{"formula": "Sr2AlRhO6", "sg": "Fm-3m", "xc": "r²SCAN", "log-log slope of magnetic moment versus volume": 0.37, "bulk modulus [GPa]": 181}
{"formula": "Ba2CuAu6Ga", "sg": "R-3m", "xc": "r²SCAN", "reflectance at 450 nm [%]": 47, "reflectance at 550 nm [%]": 58, "reflectance at 633 nm [%]": 51, "reflectance at 650 nm [%]": 50}
{"formula": "C4H10Hg2O6P2", "sg": "P2_1/c", "xc": "r2SCAN+rVV10", "electron effective mass m* [m_0]": 2.50}
{"formula": "Rb4AgPu3O12", "sg": "Im-3m", "xc": "r²SCAN", "volume [Å³ per atom]": 16.1}
{"formula": "MgGeBr4", "sg": "R-3m", "xc": "HSE", "calculated smallest valence-to-conduction band separation at the same k-point [eV]": 3.37, "calculated SOC-corrected band gap [eV]": 3.14}
{"formula": "In5Sb", "sg": "Amm2", "xc": "r²SCAN", "average Bader charge of In [e]": 0.11, "average Bader charge of Sb [e]": -0.55}
{"formula": "Ta2Be", "sg": "I4/mcm", "xc": "r²SCAN", "Be–Be nearest-neighbor distance [Å]": 2.45, "shortest Ta–Be bond length [Å]": 2.57}
{"formula": "ordered Ba0.6Sr0.2Ca0.2", "sg": "Cmcm", "xc": "r²SCAN", "11 component of the elastic stiffness tensor in Voigt notation [GPa]": 20.1, "12 component of the elastic stiffness tensor in Voigt notation [GPa]": 8.8, "13 component of the elastic stiffness tensor in Voigt notation [GPa]": 0.2, "22 component of the elastic stiffness tensor in Voigt notation [GPa]": 11.9, "23 component of the elastic stiffness tensor in Voigt notation [GPa]": 7.9, "33 component of the elastic stiffness tensor in Voigt notation [GPa]": 21.3}